DFT results

Q: What does HSE give for Mg₅Zr₄ (space group No. 139)?
A: The density of states within about 0.2 eV of the Fermi level is 0.458 states/eV per atom, the shear modulus (Hill average) is 36.85 GPa, the Young's modulus (Hill average) is 92.03 GPa, the elastic constant C11 is 116.7 GPa, the elastic constant C12 is 9.70 GPa and the elastic constant C13 is 53.93 GPa.

Q: What does r²SCAN give for TaPt₂ (space group No. 71)?
A: The density of states within about 0.2 eV of the Fermi level is 0.501 states/eV per atom and the mean Fermi velocity is 6.291 10⁵ m/s.